DFT results

CaGa2N4Zn2 (#8) | HSE06 | computed smallest valence-to-conduction band gap at the same k-point 2.176 eV